Within optB88-vdW//rev-vdW-DF2, SiBr2I(ads) → SiBr2(ads) + I(ads) on Si-terminated NbSi2(10-12) (remark: the same calculation in rev-vdW-DF2 missed its lab check) is found to have a transition-state energy relative to the adsorbed reactant of 0.07 eV.
Within LDA, wurtzite AlN co-doped with In (12.5% of cation sites) and Gd (12.5% of cation sites) (no applied stress, one SQS realization with cell contents Al36In6Gd6N48) (remark: the same calculation in r2SCAN+rVV10 missed its lab check) is found to have an electronic dielectric constant in the basal plane of 5.35 and a high-frequency relative permittivity ε∞ along c of 5.54.
Within ωB97M-V/SMD//B3LYP-D4, the second intermediate in the aqueous cleavage of the Si-O bond of SiF3-OSi(CH3)3 (a cluster model of a silylated oxide or low-k film) by water (helped by H3PO4) (3 further explicit waters, etchant at 1 mol/L, associative path; at this point: adduct) is found to have a Wiberg bond index of the Si–O bond to the leaving group of 0.68, an intrinsic atomic orbital (IAO) charge on the Si center of 2.00 e and a leaving-oxygen IAO charge of -0.99 e.
Within RPBE//rev-vdW-DF2, the reaction Ti(N(CH3)2)2(C2H5)Cl* → Ti(N(CH3)2)2Cl* + C2H5* on Al-terminated γ-TiAl(110) (remark: may include the slab's own magnetism) is found to have a transition-state energy relative to the adsorbed reactant of 0.40 eV.
Al-site vanadium in θ-CuAl2 was studied in RPBE (remark: not checked against measurements), where its lowest principal elastic dipole moment (positive sign: defect expands the lattice) equals -2.7 eV, its second-largest principal component of the elastic dipole tensor (positive if the defect expands the lattice) equals -1.1 eV and its largest eigenvalue of the defect force-dipole tensor (positive when the defect expands the lattice) equals -0.7 eV.
Within r2SCAN, an O atom (bonded to 2 In, 1 Ga and 1 Zn; 2.66 Å from the defect) at an O vacancy holding two H (charge 0; as two H on metals; the missing O was bonded to 2 Ga and 1 Zn; nearest metals Zn at 1.8 Å, Ga at 2.0 Å, Ga at 2.2 Å, In at 3.6 Å and Zn at 3.7 Å) in a-InGaZnO4 model prepared by cooling at 270 K/ps (remark: not checked against measurements; a learned potential made the glass; includes a lasting rearrangement of the glass; with the core hole its sign may differ) is found to have a ΔEB(O 1s, initial state) with respect to the pristine-film O average of 0.28 eV and an initial-state contribution to the O 1s binding energy shift, referenced to the same atom with no defect present of -0.28 eV.
Within PBEsol ΔSCF on r²SCAN+rVV10 geometries, a surface Al atom (bonded to 3 O, and to N of the adsorbate; 0.4 Å above the adsorbate-free surface's top heavy atom) beside intact adsorbed SiMe3(NHSiMe3) on bare, unpassivated (0001) surface of the α polymorph of Al2O3 (at a coverage of 0.73/nm²) (remark: its lab check passed, but had no case like this; its calibration, in a metal, may not carry over) is found to have an EB(Al 2p3/2) (adsorbate-free surface E_vac = 0, calibrated to one experimental line) of 78.27 eV.
Within harmonic transition-state theory on rev-vdW-DF2, the reaction MoO2(acac)2* → MoO2(CH3C(O)CC(CH3)O)(acac)* + H* on Mo(110) (acac: acetylacetonate) (remark: this method missed its lab check on barriers) is found to have a log10(kf/s⁻¹) at 200 °C of 7.8, a log10(kf/s⁻¹) at 300 °C of 8.7, a log10(kf/s⁻¹) at 400 °C of 9.3 and a log10 of the reactive sticking coefficient at 300 °C of 0.0.
A surface Ir atom (bonded to 9 Ir, and to C of the adsorbate; 0.1 Å above the adsorbate-free surface's top heavy atom) beside the adsorbed product of the step SiMe3* → SiMe2* + Me* (earlier: SiMe3(NMe2) dissociates at its bond to NMe2) on clean Ir(111) surface (at a coverage of 0.98/nm²) was studied in r²SCAN+rVV10 (remark: the product may have lower forms), where its shortest Ir–Ir bond equals 2.70 Å, its maximum Ir–Ir bond length equals 2.77 Å and its Ir–C bond length to the adsorbate equals 2.11 Å.
Trimethoxy(phenyl)silane adsorbed on methylated a-SiO2 representing SiOCH, with surface densities of 2.8 nm⁻² for Si-CH3 and 1.4 nm⁻² for OH (1.45 nm² surface unit cell) was studied in transition-state theory on ωB97M-V//r²SCAN+rVV10 (remark: not checked against measurements; one patch of a glass that a learned potential made; the slab may have a lower form), where its activation energy of non-dissociative desorption at 250 °C (Arrhenius) equals 1.11 eV, its log10 of the rate coefficient for molecular desorption in s⁻¹ at 150 °C equals 6.4, its log10 of the rate coefficient for molecular desorption in s⁻¹ at 250 °C equals 9.0, its log10 of the rate coefficient for molecular desorption in s⁻¹ at 350 °C equals 10.7 and its log10 of the rate coefficient for molecular desorption in s⁻¹ at 450 °C equals 11.9.
Within HISS + transition-state theory with a kT/h prefactor, threefold-coordinated Si atom bonded to two Si and one O, close to the Al2O3/Si(001) interface (0.6 Å into the Si from interface 2, the lower (001) face of Si against Al2O3, total charge +1, reaction: Si-H → bare Si + H in a nearby bond) (remark: one path at one site in one model; the same calculation in HSE06 missed its lab check) is found to have a zero-point-corrected log10 of the reverse reaction rate in s⁻¹ at 125 °C of 4.4 and a zero-point-corrected log10 of the reverse reaction rate in s⁻¹ at 400 °C of 8.1.
the B20 CoSi(001) / 7.8 N atoms per nm² / B20 CoSi(001) junction (listed from the bottom up, close-packed rows parallel) was studied in r2SCAN (remark: this method missed its lab check; an idealized interface; the parted faces rebuild; a lower structure may exist), where its W_sep at the weakest cut equals 2.35 J m⁻².